Calculated properties

## ordered In0.25Ga0.25Al0.5P in Amm2, #38, Ti_In, 1 in 4
r2SCAN results
net magnetic moment of the simulation cell (spin only): 1 μ_B
largest local magnetic moment (spin contribution): 0.791 μ_B

## CaCuPtO4 in Imma, #74, Cl_O (4-fold site), 1 in 16
r2SCAN results
remark: doubtful
net magnetic moment of the simulation cell (spin only): 3 μ_B